GGA-PBEsol gives Sc substituting for Ti (next to 4 Bi and 8 Ti) in Ti7Bi (space group I4/mmm) (1 in 28) (remark: doubtful: it relaxed to a cell whose proportions differ from the given one's by over 8%) an energy of substitution of -0.4 eV. GGA-PBEsol gives a Ta_Nb center (7-fold site) in Nb₃B₄ (space group No. 12) (site fraction 1/15) an energy of substitution of 0.0 eV. OFR2 gives a Hf_Ti center (8-fold site) in Ti₅NiSb₃ (space group No. 193) (site fraction 1/20) (remark: doubtful: it includes the strain energy of another functional's geometry) an energy of substitution of 0.3 eV. HSE gives a Si_As center (site 1 of 2) in Ca₈As₅Se (space group No. 82) (site fraction 1/10) an energy of substitution of 2.6 eV. GGA-PBEsol predicts that a Cl_S center in Cu₂Al₂STe₃ (space group No. 5) (site fraction 1/4) has an energy of substitution of 1.8 eV. HSE gives Ga substituting for Co in CoSn2 (space group I4/mcm) (1 in 8) (remark: doubtful: it includes the strain energy of another functional's geometry) an energy of substitution of 0.3 eV. HSE predicts that a Pd_Ru center (next to 1 Hf and 7 Sc) in Sc₂HfRu₃ (space group No. 164) (site fraction 1/18) (remark: doubtful: it includes the strain energy of another functional's geometry) has an energy of substitution of -1.1 eV. r2SCAN+SOC predicts that an Y_Sr center in SrZnSb₂ (space group No. 129) (site fraction 1/8) (remark: doubtful: it includes the strain energy of another functional's geometry) has an energy of substitution of 0.3 eV. MACE-MPA-0 (machine-learned potential) predicts that a Se_O center (site 1 of 2) in ramsdellite titanium(IV) oxide (site fraction 1/16) has an energy of substitution of 4.6 eV. AM05 gives a Cl_Se center in lead diselenide (space group No. 205) (site fraction 1/16) (remark: doubtful: it includes the strain energy of another functional's geometry) an energy of substitution of -0.7 eV. HSE06+D3(BJ) predicts that Bi substituting for Sb in CaCu2Sb2O4Se2 (space group C2/m) (1 in 8) has an energy of substitution of 0.3 eV. vdW-DF-cx predicts that W substituting for Pd in TiPd2 (space group I4/mmm) (1 in 18) (remark: doubtful: it includes the strain energy of another functional's geometry) has an energy of substitution of 2.3 eV. GGA-PBEsol gives a Cd_Pd center (site 2 of 3) in PtPd₅ (space group No. 187) (site fraction 1/45) an energy of substitution of -1.1 eV. r²SCAN gives C substituting for Zn in ilmenite-type ZnSnO3 (space group R-3) (1 in 8) an energy of substitution of 5.6 eV. r2SCAN+D3(BJ) predicts that Ge substituting for Te in skippenite (Bi2Se2Te) (space group R-3m) (1 in 7) has an energy of substitution of 2.7 eV. r²SCAN gives a Ge_Nb center in A15 Nb₃Ir (site fraction 1/24) an energy of substitution of 0.4 eV. r²SCAN predicts that a Ga_Al center (13-fold site) in Ti₆Ir₇Al₁₆ (space group No. 225) (site fraction 1/16) has an energy of substitution of 0.7 eV. HSE predicts that a Te_P center in BaIr₈P₄ (space group No. 2) (site fraction 1/8) has an energy of substitution of 2.4 eV. r2SCAN+SOC gives a Br_S center in Rh₃Bi₂S₂ (space group No. 199) (site fraction 1/8) (remark: doubtful: it includes the strain energy of another functional's geometry) an energy of substitution of 0.5 eV. r²SCAN gives a S_O center in Rb₂PdO₂ (space group No. 71) (site fraction 1/14) an energy of substitution of 0.8 eV. r²SCAN predicts that a Pd_Cu center in YCuOSe (space group No. 129) (site fraction 1/8) has an energy of substitution of 0.5 eV. HSE gives Y substituting for Sc in LaScAl2 (space group Fm-3m) (1 in 8) an energy of substitution of -0.1 eV. r2SCAN+rVV10 gives an Ag_Mg center in MgCdZnO₃ (space group No. 12) (site fraction 1/6) (remark: doubtful: it includes the strain energy of another functional's geometry) an energy of substitution of 6.0 eV. HSE predicts that a Cd_Sr center in distrontium stannate (space group No. 64) (site fraction 1/8) has an energy of substitution of 4.3 eV.